With the RPA on formation and cohesion (on r²SCAN's orbitals), we obtain for Ca₅Al₂ (Ibam) a cohesive energy by the RPA of 2.17 eV per atom and a formation energy by the RPA of -0.14 eV per atom.
Calculations on ordered GeSe₀.₅S₀.₅ (Pmc2₁) with AMSET (on r²SCAN's bands) yield a mobility of electrons in the cell of 100.1 cm²/(V s) and a mobility of holes in the cell of 24.8 cm²/(V s).
Calculations on a (132) slab of Zr₃GaO (Cmcm) with DFT (r2SCAN) yield a surface energy of 1.85 J/m².
Calculations on Sr₂FeAl₃O₈ (P2₁) with DFT (r2SCAN) yield a volume of 14.0 Å³ per atom.